crystal & system & theory & remark & energy of adsorption before the reaction step (negative if bound) [eV] & E(product) − E(separated reactants) [eV] \\
\hline
dimer-reconstructed Si(100)-(2×1) surface with each dimer atom capped by one H & etch step (*Si)2(*SiH)SiCl + Cl2(g) → (*Si)2SiCl2 + *SiHCl (Cl2 breaking the Si-Si dimer bond), surface area of 1.18 nm² per cell & HSE06-D3(BJ)//r2SCAN+rVV10 with a ωB97M-V cluster correction & not checked against measurements & -0.28 & -3.55 \\